DFT results

| Compound | Space group | Case | Method | Remark | Result |
|---|---|---|---|---|---|
| Dy2Be2GeO7(201) surface | P-42_1m | 2 O termination above O, from the bulk band edges | HSE06 | 4f levels left out | ionization energy 7.6 eV |
| strontium trisulfide | Aea2 | F dopant on a S site (FS), 8b (0.14 0.17 0.64), allowed μi giving the lowest defect E_form | r²SCAN+rVV10 with HSE06 band edges | further charges may be stable | charge-state 0 formation energy (EF at the VB maximum) 1.06 eV; charge-state -1 formation energy (EF at the VB maximum) 1.27 eV |
| zinc blende Si0.5Ge0.5 | - | complex formed by a vacancy on the Si sublattice and a B dopant on a Si site (VSi–BSi), ordered mixed crystal | r²SCAN | B_Si–v_Si(-3) can rearrange into a lower defect; B_Si–v_Si can rearrange into a lower defect | triple acceptor level (-2/-3) above Ev 0.82 eV |
| BiTaO4 | P-1 | (001) surface, ending in O over Bi, O, O, Ta and O | r²SCAN | - | direction-averaged surface stress (tensile positive) 0.2 N/m |
| ordered Hf0.5Zr0.5O2 | Pc | complex formed by an interstitial H atom and a Si dopant on a Hf site (H_i–Si_Hf), ordered mixed crystal | r²SCAN | - | metastable donor level (+1/0) above Ev 4.00 eV; metastable acceptor level (0/-1) above Ev 1.62 eV |
| Sr2Ga2S5 | Pbca | (001) surface, ending in half a plane of Sr over half a plane of Sr and S | r²SCAN | - | out-of-plane displacement of outer strontium atoms (positive away from the slab centre) -0.43 Å |
| α-quartz silica | - | complex formed by an interstitial Na atom and a Ga dopant on a Si site (Na_i–Ga_Si) | r²SCAN | the host may rearrange around Ga_Si–Na_i(-2); Ga_Si–Na_i(-2) may not be converged; some electrons of Ga_Si–Na_i(-2) may be the host's own; the host may rearrange around Na_i(-1) | E_bind for (Ga_Si-Na_i)′′ from Ga_Si′ + Na_i′ (isolated defects minus complex) 0.52 eV |
| Ti2Pt2GaBi | I-42d | (001) surface, ending in half a plane of Pt over Ti, from the bulk band edges | HSE06 | - | EA 3.5 eV |
| antiperovskite Ti3InC | Pm-3m | (111) surface, ending in C over Ti3In | r²SCAN | - | workfunction 5.2 eV |
| Y3IrO6(14-50) surface | R-3 | YO2 termination above YIrO2 | r²SCAN | - | workfunction 3.6 eV |
| t-aluminium fluoride | - | Ge dopant on an Al site (GeAl), Wyckoff 2c, x = 0.25, y = 0.25, z = 0.09 | HSE06 | - | transition level (+1/-1) above Ev 5.77 eV; transition level (+1/-1) below Ec 4.26 eV |
| orthorhombic zinc tantalate | - | vacancy on the O sublattice (VO), Wyckoff position 8d at (0.22, 0.46, 0.57) | DD-RSH-CAM | further charges may be stable | transition level (+2/0) above Ev 4.36 eV; transition level (+2/0) below Ec 1.40 eV |
| Sr2VN3 | C2/c | S dopant on a N site (S_N), on the 8f position with (x, y, z) = (0.22, 0.34, 0.37) | r²SCAN with HSE06 band edges | further charges may be stable | 0–0 transition energy for hole capture starting from charge state 0 2.03 eV; lattice relaxation energy for hole capture by the 0 charge state 0.42 eV; average vibrational quantum for hole capture by a center of charge 0 83 meV; lower bound on the Huang–Rhys factor S for hole capture in charge state 0 5.0; classical nonradiative hole-trapping barrier (defect charge 0 before capture) 1.56 eV; peak photon energy emitted if hole capture by the 0 charge state is radiative 1.62 eV |
| BaF3(001) surface | Pmmn | 2 F termination above Ba | r²SCAN | - | out-of-plane displacement of outer fluorine atoms (positive away from the slab centre) 0.00 Å |
| DyPd2Si2(103) surface | I4/mmm | Pd termination above Si | r²SCAN | - | out-of-plane displacement of outer palladium atoms (positive away from the slab centre) -0.27 Å |
| copper aluminum ditelluride | I-42d | Si dopant on an Al site (SiAl) | r²SCAN+rVV10 with HSE06 band edges | - | no. of unpaired electrons for defect charge +1 0.00; no. of unpaired electrons for defect charge 0 1; no. of unpaired electrons for defect charge -1 0.00 |
| Cs2KVF6(11-20) surface | R-3m | 2 F termination above Cs2KVF2, from the bulk band edges | HSE06 | - | ionization energy 5.7 eV |
| Li2SrGeS4(110) surface | I-42m | a half layer of Li termination above S, from the bulk band edges | r²SCAN | - | ionization energy 5.5 eV |
| beta-gallium(III) oxide | C2/m | complex formed by an interstitial H atom and a N dopant on an O site (H_i–N_O) | HSE06 | - | triple donor level (+3/+2) above Ev 0.88 eV; triple donor level (+3/+2) below Ec 3.30 eV; transition level (+2/0) above Ev 1.16 eV; transition level (+2/0) below Ec 3.02 eV |
| low clinoenstatite magnesium metasilicate | - | Mg antisite on the Si site (MgSi), Wyckoff position 4e at (0.05, 0.16, 0.82) | r²SCAN with HSE06 band edges | - | zero-phonon energy for electron capture at a centre of charge -1 3.78 eV; lattice relaxation energy for electron capture by the -1 charge state 1.25 eV; average vibrational quantum for electron capture by a centre of charge -1 70 meV; Huang–Rhys factor (lower bound) for electron capture in the -1 charge state 18.0; classical electron capture barrier for charge state -1 1.28 eV; luminescence peak if a centre of charge -1 captures an electron radiatively 2.53 eV |
| ScSb3Te6 | R-3m | Mn dopant on a Sc site (MnSc) | r²SCAN+rVV10 with HSE06 band edges | further charges may be stable | no. of unpaired electrons for defect charge -1 5 |
| RbSb2(PO4)(SO4)2(010) surface | P-1 | a half layer of O termination above a half layer of O and OS | r²SCAN | - | calculated surface electronic gap 4.72 eV |
| Cu2GaCrO4(01-11) surface | P-3m1 | a half layer of O termination above a half layer of CuO, a half layer of Ga, a half layer of CuO, a half layer of O and Cr, from the bulk band edges | r²SCAN+U | - | EA 3.6 eV |
| SrCaF4 | R-3m | S on F's site, site 6c at 0 0 0.13 | HSE06 | further charges may be stable | triple donor level (+3/+2) above Ev 2.27 eV; triple donor level (+3/+2) below Ec 6.77 eV; double donor level (+2/+1) above Ev 2.68 eV; double donor level (+2/+1) below Ec 6.36 eV; donor level (+1/0) above Ev 4.00 eV; donor level (+1/0) below Ec 5.04 eV |